{"formula": "V2TaN", "sg": "C2/m", "case": "(010) face, 6.5-Å-thick slab", "xc": "r2SCAN", "mean nearest-neighbour (NN) spacing [Å]": 2.023, "geometric slab thickness excluding atomic radii [Å]": 4.606, "shortest nearest-neighbor distance [Å]": 1.947}
{"formula": "HfNbCS", "sg": "P-6m2", "xc": "PBEsol", "bulk modulus B0 [GPa]": 204}
{"formula": "WZrGe", "sg": "Pnma", "case": "(001) face, 12.4-Å-thick slab", "xc": "r2SCAN", "surface energy per unit area [J/m²]": 2.33}
{"formula": "Y2RbCsSe4", "sg": "P-6m2", "case": "neutral rubidium-on-cesium antisite defect, 32 atoms per supercell, pure elements as reference", "xc": "MACE-MPA-0 (machine-learned potential)", "formation energy E_f [eV]": 0.01}
{"formula": "Cs2AsTe3", "sg": "P2_1/c", "case": "neutral vacancy on the arsenic sublattice, 24 atoms per supercell, pure elements as reference", "xc": "PBEsol", "formation energy E_f [eV]": 0.52}
{"formula": "SrAg4Ge2", "sg": "Cmmm", "xc": "PBEsol", "remark": "without LO-TO splitting", "highest phonon wavenumber at q = 0 (without LO–TO splitting) [cm-1]": 213}
{"formula": "Co3IrRu3", "sg": "P3m1", "xc": "r2SCAN", "DOS within ~0.4 eV of EF [states/eV per atom]": 0.923, "spin polarization ratio near the Fermi energy [%]": -16.17, "maximum atom-resolved spin moment [μB]": 2.032}
{"formula": "ZnAu2Mg3", "sg": "P4/mmm", "case": "neutral vacancy on the gold sublattice, 24 atoms per supercell", "xc": "r²SCAN+SOC", "DOS within ~0.4 eV of EF [states/eV per atom]": 0.285}
{"formula": "CdUO4", "sg": "Cmmm", "case": "neutral vacancy on the cadmium sublattice, 24 atoms per supercell", "xc": "PBEsol", "mean radial displacement of the defect's first coordination shell (positive outward) [Å]": 0.145, "displacement d_max of the most displaced host atom [Å]": 0.160}
{"formula": "BaGa", "sg": "P63/mmc", "xc": "HSEsol", "DOS within ~0.4 eV of EF [states/eV per atom]": 0.825}
{"formula": "Cu2GeTe3", "sg": "Fdd2", "case": "neutral vacancy on the copper sublattice (site 2 of 3), 24 atoms per supercell, pure elements as reference", "xc": "PBEsol", "formation energy E_f [eV]": 0.32}
{"formula": "V6B3C", "sg": "C2/m", "xc": "HSE06", "remark": "doubtful: it includes the strain energy of another functional's geometry", "ΔE_mix vs. Cmcm V3C2 and Cmcm V3B2 [meV/atom]": -85.70}